Computed values

BiInSTe2 (R3m) was studied in LDA, where its density of states within about 0.2 eV of the Fermi level equals 0.239 states/eV per atom.

Within PBE+D4, Ga$_{2}$AlAs$_{3}$ (P3m1) (-2.4% (10$\bar{1}$0) biaxial strain, out-of-plane dimension fixed) is found to have an energy relative to the unstrained cell of 15.10 meV/atom and a mean in-plane stress, positive in tension of -4.663 GPa.